AlN(0001), with NH2 on three in four of the top Al atoms and NH3 on the rest, carrying the product of Ru(C6H6)(chd) → Ru(C6H6)* + chd, H2 adsorbed, 1.00 nm² cell
functional: r2SCAN+rVV10
remark: not checked against measurements; its electronic state is in doubt; the polar slab has an unscreened field; the precursor's own reaction is doubtful; the reference surface relaxed to a lower form
molecular adsorption energy, E(surface + molecule) − E(surface) − E(molecule): -0.07 eV